compound; space group; method; result
ScCoSi3; Cmmm; r2SCAN; "unscreened Drude plasma energy 3.83 eV; minimum Drude plasma frequency over polarization directions 2.39 eV; lowest plasmon energy ħω_pl 18.40 eV; solar absorptance of an opaque sample 51 %; luminous transmittance of a 10 nm thick film 26 %; width of the energy range where the principal components of Re ε differ in sign 0.00 eV"
In₄Zn; I4/m; r2SCAN; "unscreened Drude plasma energy 10.42 eV; minimum Drude plasma frequency over polarization directions 10.14 eV; lowest plasmon energy ħω_pl 11.14 eV; LSPR quality factor −ε′/ε″ (λ = 633 nm) 3.1; solar absorptance of an opaque sample 9 %; luminous transmittance of a 10 nm thick film 14 %"
Ag₂Ca₃Ga₄; C2/m; r2SCAN; "unscreened Drude plasma energy 3.75 eV; minimum Drude plasma frequency over polarization directions 2.79 eV; lowest plasmon energy ħω_pl 12.39 eV; LSPR quality factor −ε′/ε″ (λ = 633 nm) 0.41; solar absorptance of an opaque sample 39 %; luminous transmittance of a 10 nm thick film 22 %"
Sc3Ir2Ga; P4/mmm; r2SCAN; "unscreened Drude plasma energy 3.75 eV; lowest plasmon energy ħω_pl 13.96 eV; LSPR quality factor −ε′/ε″ (λ = 633 nm) 0.25; solar absorptance of an opaque sample 43 %; luminous transmittance of a 10 nm thick film 29 %; width of the energy range where the principal components of Re ε differ in sign 0.00 eV"